Computed values

compound & space group & system & theory & net moment [μB/atom] \\
\hline
UYO$_{4}$ & P4/mmm, tetragonal & +2.4% biaxial strain in the (001) plane & DFT-HSE06 & 0.17 \\